DFT results

Q: What does SevenNet-l3i5 (machine-learned potential) give for RhPt2Al2 (P-3m1)?
A: The formation enthalpy is -0.9 eV per atom.

Task: estimate the rVV10 result for RbPtF6 (R-3m) (remark: doubtful: it includes the strain energy of another functional's geometry).
Answer: formation enthalpy -1.9 eV per atom

Q: What does r2SCAN meta-GGA give for In3 La1 Ti2 (P4/mmm)?
A: The formation enthalpy is -0.3 eV per atom.

Task: estimate the DFT-LDA result for Cl2 O2 W1 (Pmc2$_1$).
Answer: formation enthalpy -1.9 eV per atom
When Cl2 O2 W1 (phase not stated) is measured, the formation enthalpy is -187.2 kcal/mol.

Task: estimate the optPBE-vdW result for Ti3Ir2NiGa3 (P-62m).
Answer: formation enthalpy -0.7 eV per atom

Task: estimate the SevenNet-0 (machine-learned potential) result for As3 Cd1 O6 Tl1 (R3).
Answer: formation enthalpy -1.1 eV per atom

Q: What does r2SCAN meta-GGA give for Ag2 La1 Lu1 O2 (Imma)?
A: The formation enthalpy is -2.1 eV per atom.

Task: estimate the DFT-LDA result for Ag2 Al1 Si1 Zn4 (P$\bar{6}$m2) (remark: doubtful: it includes the strain energy of another functional's geometry).
Answer: formation enthalpy 0.2 eV per atom

Q: What does HSE06 hybrid DFT give for Al4 Lu1 Ti2 (I4/mmm)?
A: The formation enthalpy is -0.5 eV per atom.

Q: What does DFT (PBEsol) give for Sn1 Te4 Zn3 (P$\bar{4}$3m)?
A: The formation enthalpy is -0.2 eV per atom.

Task: estimate the DFT (PBEsol) result for Hf3 N4 Zr1 (Cmmm).
Answer: formation enthalpy -1.9 eV per atom

Q: What does MACE-MPA-0 (machine-learned potential) give for Hf3SnS8 (P2)?
A: The formation enthalpy is -1.1 eV per atom.

Task: estimate the DFT (PBEsol) result for Ca1 O6 Pt1 Sr1 Ti1 (I$\bar{4}$).
Answer: formation enthalpy -2.4 eV per atom

Q: What does r²SCAN+rVV10 give for Ge6 Pb1 Si2 Sn7 (Pm)?
A: The formation enthalpy is 0.1 eV per atom.

Task: estimate the r2SCAN meta-GGA result for Br2 Hf1 I4 Na2 (C2/m).
Answer: formation enthalpy -1.5 eV per atom

Task: estimate the MACE-MPA-0 (machine-learned potential) result for Ga1 Ge1 W4 (P4/mmm).
Answer: formation enthalpy 0.2 eV per atom